First-principles data

[LDA] Au3SnSb2 (Fmmm): density of states within about 0.4 eV of the Fermi level = 0.455 states/eV per atom
[HSE06] Hf2ZrTi3N6 (C2/m), -0.8% uniaxial strain parallel to [100]: density of states within about 0.4 eV of the Fermi level = 0.314 states/eV per atom, energy relative to the unstrained cell = 0.756 meV/atom, uniaxial stress, positive in tension = -3.252 GPa
[LDA] Sr6Ir3Zn2Cd (Cm): density of states within about 0.4 eV of the Fermi level = 0.548 states/eV per atom, energy of mixing from Sr2IrZn and Sr2IrCd in the R3m structure = 0.417 meV/atom
[GGA-PBEsol] Nb10CoRh (C2/m): density of states within about 0.4 eV of the Fermi level = 0.915 states/eV per atom, shear modulus (Hill average) = 61.37 GPa, Young's modulus (Hill average) = 166.9 GPa, highest zone-centre vibration of the computed cell = 254.0 cm⁻¹, Poisson's ratio (Hill average) = 0.360, longitudinal speed of sound in a polycrystal = 5.533 km/s
[GGA-PBEsol] Rh6ZnGaSn4 (P6/mmm): density of states within about 0.4 eV of the Fermi level = 0.648 states/eV per atom, shear modulus (Hill average) = 64.11 GPa, Young's modulus (Hill average) = 168.3 GPa, elastic constant C11 = 220.5 GPa, elastic constant C12 = 110.6 GPa, elastic constant C13 = 101.5 GPa
[r²SCAN+SOC] VReP2 (P-3m1): density of states within about 0.4 eV of the Fermi level = 0.492 states/eV per atom
[GGA-PBEsol] Ba2FeO3 (Immm): density of states within about 0.4 eV of the Fermi level = 0.382 states/eV per atom, spin polarisation near the Fermi level = -66.93 %, largest spin moment on one atom = 2.488 μB
[r²SCAN+SOC] LaYBi (P4/nmm): density of states within about 0.4 eV of the Fermi level = 0.891 states/eV per atom
[optB86b-vdW] Sr2MgGa7 (C222): density of states within about 0.4 eV of the Fermi level = 0.296 states/eV per atom
[HSE06] VSn3S5Se3 (Pm): density of states within about 0.4 eV of the Fermi level = 0.062 states/eV per atom, spin polarisation near the Fermi level = 31.26 %, largest spin moment on one atom = 1.192 μB
[HSE06] HfAgGa (P-6m2): density of states within about 0.4 eV of the Fermi level = 0.403 states/eV per atom, shear modulus (Hill average) = 67.84 GPa, Young's modulus (Hill average) = 171.9 GPa, elastic constant C11 = 222.8 GPa, elastic constant C12 = 84.69 GPa, elastic constant C13 = 73.26 GPa
[vdW-DF] ScPdSi (P-6m2): density of states within about 0.4 eV of the Fermi level = 0.455 states/eV per atom
[HSE06] NbAl3 (R-3m): density of states within about 0.4 eV of the Fermi level = 0.401 states/eV per atom
[HSE06] ZrCo5 (F-43m) (remark: doubtful: the run may have ended in a false, metastable or unconverged electronic or spin state): density of states within about 0.4 eV of the Fermi level = 0.662 states/eV per atom, spin polarisation near the Fermi level = -40.28 %
[r²SCAN] Hf4Al2SiGe3 (Cm): density of states within about 0.4 eV of the Fermi level = 0.371 states/eV per atom, highest zone-centre vibration of the computed cell = 407.1 cm⁻¹, energy of mixing from Hf2AlSi2 and Hf2AlGe2 in the Immm structure = 4.024 meV/atom
[GGA-PBEsol] La4O (Pm-3m): density of states within about 0.4 eV of the Fermi level = 1.082 states/eV per atom, shear modulus (Hill average) = 31.20 GPa, Young's modulus (Hill average) = 78.38 GPa, elastic constant C11 = 85.91 GPa, elastic constant C12 = 37.37 GPa, elastic constant C44 = 36.91 GPa
[LDA] Ta2NbCN2 (Ama2), at the lattice parameters of Ta2VCN2: density of states within about 0.4 eV of the Fermi level = 0.246 states/eV per atom
[r²SCAN] ZrV3Co2 (Fmm2): density of states within about 0.4 eV of the Fermi level = 1.075 states/eV per atom, highest zone-centre vibration of the computed cell = 328.9 cm⁻¹
[r²SCAN+D3(BJ)] HfZrSn2Se8 (P-1): density of states within about 0.4 eV of the Fermi level = 0.217 states/eV per atom, highest zone-centre vibration of the computed cell = 244.3 cm⁻¹, energy of mixing from ZrSnSe4 and HfSnSe4 in the C2/m structure = 0.162 meV/atom
[GGA-PBEsol] HfMoGe (Pnma), (100) in-plane biaxial strain of +3%: density of states within about 0.4 eV of the Fermi level = 0.494 states/eV per atom, energy relative to the unstrained cell = 28.47 meV/atom, mean in-plane stress, positive in tension = 8.717 GPa
[HISS] A15 Nb: density of states within about 0.4 eV of the Fermi level = 0.880 states/eV per atom, highest zone-centre vibration of the computed cell = 257.5 cm⁻¹
[LDA] Sc6InGa2S3 (C2/m): density of states within about 0.4 eV of the Fermi level = 0.471 states/eV per atom
[BEEF-vdW] Cs4CdHgBr2 (Amm2): density of states within about 0.4 eV of the Fermi level = 0.496 states/eV per atom
[r²SCAN] NaCl-type HgSe: density of states within about 0.4 eV of the Fermi level = 0.433 states/eV per atom, highest zone-centre vibration of the computed cell = 156.1 cm⁻¹
[MS-B86bl] IrGa2 (Immm): density of states within about 0.4 eV of the Fermi level = 0.406 states/eV per atom
[GGA-PBEsol] WV2C2Si (P63/mmc), at the lattice parameters of WTi2C2Si: density of states within about 0.4 eV of the Fermi level = 0.825 states/eV per atom
[PBEsol+D3(BJ)] GaInAsBi (P3m1): density of states within about 0.4 eV of the Fermi level = 0.117 states/eV per atom
[MS-PBEl] Nb3SeS8 (C2/m): density of states within about 0.4 eV of the Fermi level = 0.532 states/eV per atom
[HSE06] Mn2WCo3Pt3Ni3 (P-1): density of states within about 0.4 eV of the Fermi level = 0.388 states/eV per atom, spin polarisation near the Fermi level = 2.57 %, largest spin moment on one atom = 4.192 μB, energy of mixing from MnCoPtNi and WCoPtNi in the Pmmm structure = -93.00 meV/atom
[r²SCAN] NbW2Mo9 (Immm), (010) in-plane biaxial strain of -1.5%: density of states within about 0.4 eV of the Fermi level = 0.529 states/eV per atom, energy relative to the unstrained cell = 10.73 meV/atom, mean in-plane stress, positive in tension = -7.370 GPa
[r²SCAN+SOC] ZrTi3Ta4Si4 (Amm2): density of states within about 0.4 eV of the Fermi level = 0.541 states/eV per atom
[optB86b-vdW] CrRu2In (R-3m) (remark: not the ground state): density of states within about 0.4 eV of the Fermi level = 1.039 states/eV per atom, largest spin moment on one atom = 1.628 μB